DFT results

Task: estimate the r2SCAN with HSE06 band edges result for As on Y's site in rhombohedral YOF [R-3m] (remark: the host's gap may be too narrow).
Answer: (0/+2) charge transition level above the VBM 2.47 eV, (0/+2) charge transition level below the CBM 4.17 eV, (-2/0) charge transition level above the VBM 4.83 eV and (-2/0) charge transition level below the CBM 1.81 eV

Q: What does RPA@PBEsol//r2SCAN+rVV10 give for HfCl4/InP(110), clean surface (molecular adsorption, coverage 0.68 nm⁻²) (remark: not checked against measurements)?
A: The binding energy to the surface (negative if bound) is -1.30 eV.

Q: What does HSE06 hybrid DFT give for the point defect Na_{Ti} in tetragonal BaTiO3 [No. 99] (chemical potentials referenced to the elemental phases) (remark: the perfect host is probably unstable at 0 K; a hybrid suits this metal reservoir poorly; not checked against measurements)?
A: The energy of defect formation with the Fermi level at the gap centre is 6.81 eV, the q minimizing the formation energy E_f(q) at EF = Eg/2 above the VBM is -3 e, the formation energy E_f of the defect with charge +1 for a Fermi level at the top of the valence band is 10.25 eV, the formation energy E_f of the defect with charge 0 for a Fermi level at the top of the valence band is 10.30 eV and the formation energy E_f of the defect with charge -3 for a Fermi level at the top of the valence band is 11.86 eV.

Task: estimate the r2SCAN meta-GGA result for a Ge dangling bond (backed by three O) near the interface of GeO2 on Ge(001) (3.7 Å into the amorphous GeO2 from interface 2, total charge 0, reaction: Ge-H → bare Ge + H on a nearby anion) (remark: one path at one site in one model; not checked against measurements).
Answer: Ea,fwd 1.05 eV, reverse energy barrier 0.05 eV and EFS − EIS 1.00 eV

Q: What does HSE06 on r2SCAN+rVV10 geometries give for polar orthorhombic (Pca21) HfO2 ((101) film at 0% biaxial strain) (remark: not checked against measurements)?
A: The calculated band gap is 6.15 eV.

Q: What does HSE06 ΔSCF on r2SCAN+rVV10 geometries give for a surface O atom (bonded to H and 2 Al; donating an H bond to O; 2.5 Å below the adsorbate-free surface's top heavy atom) beside intact adsorbed SiH2 on amorphous Al2O3 with 7.2 OH per nm² (coverage 0.90 per nm²) (remark: its lab check passed, but had no case like this; one small patch, and a learned potential made the glass; the surface is metastable, as it has a lower form; at best metastable, as a reacted form is lower; a bond of the surface opens)?
A: The BE(O 1s) relative to E_vac of the surface prior to adsorption (single-line experimental calibration) is 538.13 eV and the O 1s relative binding energy (substrate line set to zero) is 2.14 eV.

Task: estimate the ωB97M-V//r2SCAN+rVV10 with a CCSD(T) cluster correction result for the reaction O-H* + O-SiMe2(NMe2)* → (O)2SiMe2* + HNMe2 (later ligand exchange; following O-H* + SiMe2(NMe2)2 → O-SiMe2(NMe2)* + HNMe2; the grafted Si is bonded to one O of the surface) on a-SiO2 with 4.1 OH/nm² (1.45 nm² slab cell) (remark: r2SCAN+rVV10 missed its lab check on barriers; a lower path may exist; one patch of a glass that a learned potential made).
Answer: reaction barrier 0.84 eV and reverse barrier height with respect to the products in their adsorbed state 1.02 eV

Task: estimate the r2SCAN ΔSCF result for the H_{i}-Au_{Si} associate in diamond cubic Si [No. 227] (charge -2, atom: Au with 1 H at 1.62 Å and 4 Si at 2.37 to 2.40 Å, part of the defect) (remark: such values missed their lab check, which had only other elements; the reference defect: the ground state's spin is unsure; one k-point can split like atoms by about 0.3 eV; the frozen core may make Au's shifts too large).
Answer: initial-state Au 4f binding-energy shift with respect to the Au_Si defect with charge -1 -0.03 eV

Task: estimate the RPBE result for Si substituting for Al at the Σ5 (310)[001] symmetric tilt grain boundary in θ-CuAl2 (Γ = 1/0.91 atoms/nm²) (remark: not checked against measurements).
Answer: Rice-Wang change in work of separation per solute atom, solute at its most stable site on either fracture surface (negative if embrittling) -0.22 eV

Q: What does RPBE + dilute-defect thermodynamics with r2SCAN vibrations give for the point defect Cu_{Al} in Cu3Al [No. 59] (a < b setting) (remark: not checked against measurements)?
A: The lg cd at thermal equilibrium, 400 °C, stoichiometric material, cd per lattice site is -2.7, the log10 of the equilibrium defect concentration per lattice site at 400 °C with 0.2 at.% excess Al is -2.9 and the log10 of the equilibrium defect concentration per lattice site at 400 °C with 0.2 at.% excess Cu is -2.5.

Task: estimate the rev-vdW-DF2 with spin-orbit coupling result for AbC AcB-stacked antiparallel bilayer SnSe2 (with -2% biaxial strain applied, stacking notation starts at the bottom, capitals mark anions) (remark: not checked against measurements).
Answer: interlayer electrostatic potential difference (top minus bottom, averaged over each layer's atoms) 31.6 mV

Q: What does r2SCAN+rVV10 give for polar orthorhombic (Pca21) HfO2 with Zr on 50% of the cation sites, with the dopants filling adjacent cation planes in turn, normal to the polar phase's b axis (stress-free, Hf16Zr16O64 cell, uniform polarization reversal through the tetragonal structure)?
A: The mean anion displacement relative to the cations is 0.573 angstrom and the effective charge of an anion over its travel is -1.96 e.

Task: estimate the PBEsol ΔSCF on r2SCAN+rVV10 geometries result for a Cl atom (in Cl4Si2; bonded to Si; one of 2 alike) of reacted Si2Cl6 (split into Cl4Si2 (on O and Ru) and 2 × Cl (on Ru)) on O(2×2)/Ru(0001) surface with hcp-site O at 1/4 ML coverage (at a coverage of 0.99/nm²) (remark: its lab check passed, but had no case like this; other products may be lower).
Answer: Cl 2p3/2 core-level binding energy relative to EF (calibrated against one experimental peak) 198.76 eV

Task: estimate the r2SCAN+rVV10 result for a vacuum-separated Hf0.5Zr0.5O2 (010) slab containing 2 cation planes and constructed from the non-centrosymmetric orthorhombic structure (space group Pca2_1) (clean slab, c as the polar axis, Hf layers alternating with Zr layers) (remark: not checked against measurements; the film left that phase as it relaxed, and what it became depends on the search).
Answer: surface excess energy per unit area relative to the parent crystal, averaged over both sides 1.962 J/m2, ΔE vs. bulk monoclinic (P21/c) 1665.4 meV per cation and absolute difference in E_vac between the top and bottom surfaces 0.00 eV

Q: What does HSE06 on r2SCAN geometries give for an O atom (bonded to 2 In and 2 Zn; to 2 In and 1 Zn without the defect; 3.43 Å from the defect) at interstitial H (charge -1; as a hydroxyl; nearest metals Zn at 2.1 Å, In at 2.4 Å, Zn at 2.5 Å, Zn at 2.6 Å and Zn at 2.9 Å) in amorphous In-Ga-Zn oxide (In:Ga:Zn = 5:1:6) (remark: such values missed their lab check; a learned potential made the glass; the structure isn't a minimum in HSE06; it may ionize in a larger cell; metals trap two of the electrons, and in HSE06 such forms are almost never as stable as charge +1; includes a lasting rearrangement of the glass)?
A: The ¹⁷O QCC (C_Q) is -1.83 MHz.

Q: What does ωB97X-D3(BJ) give for gaseous ZnHBr (name: bromohydridozinc)?
A: The Hirshfeld charge of the zinc atom is 0.43 e, the Hirshfeld charge of the hydrogen atom is -0.14 e and the Hirshfeld charge of the bromine atom is -0.29 e.

Task: estimate the transition-state theory on HSE06-D3(BJ)//r2SCAN+rVV10 result for the reaction OH* + aniline → NHPh* + H2O on wurtzite-structure (B4) CoO(0001) with 5.7 bridging OH per nm², standing in for the native oxide of cobalt (1.40 nm² supercell, gas pressure 10 Pa) (remark: r2SCAN+rVV10 missed its lab check on sticking probabilities; includes a rearrangement of the surface).
Answer: log10(r_net / s⁻¹) per site at 150 °C, competing reactions neglected -1.0, log10(r_net / s⁻¹) per site at 250 °C, competing reactions neglected 1.9, log10(r_net / s⁻¹) per site at 350 °C, competing reactions neglected 2.2 and log10(r_net / s⁻¹) per site at 450 °C, competing reactions neglected 2.3

Q: What does LAK on r2SCAN geometries give for an O atom (bonded to 1 Ga and 3 Zn; 2.84 Å from the defect) at an O vacancy (charge 0; the missing O was bonded to 1 In, 2 Ga and 1 Zn; nearest metals Ga at 1.6 Å, Ga at 1.7 Å, Zn at 1.8 Å, In at 2.8 Å and Ga at 3.2 Å) in a-In–Ga–Zn–O with cation ratio In:Ga:Zn = 1:3:6 (remark: such values missed their lab check; a learned potential made the glass)?
A: The ¹⁷O QCC (C_Q) is -2.59 MHz.

Q: What does HSE06 hybrid DFT give for the V_{O}-N_{O} associate in rutile GeO2 (lowest-energy configuration for each charge state) (remark: the supercell may bias an open shell's anisotropy; not checked against measurements)?
A: The lowest principal value of the defect elastic dipole, q = +2, Fermi energy at the valence-band maximum (expansion positive) is -1.7 eV, the intermediate principal double-force moment of the defect (elastic dipole, positive = expansive), charge +2, Fermi level at the top of the valence band is 11.6 eV and the maximum eigenvalue of the elastic dipole tensor Pij for q = +2 and EF = E_VBM (positive = expansive) is 15.1 eV.

Task: estimate the r2SCAN meta-GGA result for the H_{i}-V_{B} associate in cubic BAs (lowest-energy configuration for each charge state) (remark: not checked against measurements).
Answer: (-1/0) charge transition level above the VBM 0.38 eV, pressure dependence of the (0/-1) level above EV, d(ET − EV)/dP -14 meV/GPa and pressure coefficient of the energy separation from the (0/-1) level up to the CBM 7 meV/GPa

Q: What does harmonic transition-state theory on rev-vdW-DF2 give for Rh(CH2CHCH2)3* → Rh(CH2CHCH2)2* + CH2CHCH2* on Rh(111) precovered with 5.1 H atoms/nm² (simulation cell of 1.57 nm² in the surface plane) (remark: this method missed its lab check on clean surfaces' barriers; only an estimate, as no saddle converged; may be too fast, as any rise to the separated fragments isn't counted)?
A: The log10(k1/s⁻¹), forward step, T = 200 °C is 9.9, the log10(k1/s⁻¹), forward step, T = 300 °C is 10.5 and the log10(k1/s⁻¹), forward step, T = 400 °C is 10.9.

Task: estimate the DD-PBE0 on HSE06 geometries result for Cu on Ga's site in wurtzite GaN [P63mc] (charge -1, spin 1/2, about Cs symmetry, nucleus: Ga with 4 N at 1.92 to 1.96 Å, 3.17 Å from the atom with the most spin, mean of 3 alike).
Answer: CQ(⁶⁹Ga) -10.6 MHz and spin density integrated over the atom's Voronoi cell 0.004 electrons

Task: estimate the RPBE//rev-vdW-DF2 result for the Langmuir–Hinshelwood reaction between Mo(NH)F6* and H* giving Mo(NH)F5* and HF* on Mo/N-terminated beta-Mo2N(001) (remark: only an estimate, as no saddle converged).
Answer: activation energy relative to the separately adsorbed reactants 0.86 eV

Q: What does PBEsol ΔSCF on r2SCAN+rVV10 geometries give for a Co atom (bonded to 7 C, and to 2 Ir of the surface) of intact adsorbed CoCp(CO)2 on bare Ir(111) (coverage 0.98 per nm²) (remark: its lab check passed, but had no case like this; partly dissociated, with a bond stretched by over 18%; its calibration, in a metal, may not carry over; at best metastable, as a reacted form is lower; less sure for a transition metal in a compound)?
A: The Co 2p3/2 core-level binding energy relative to EF (calibrated against one experimental peak) is 778.90 eV.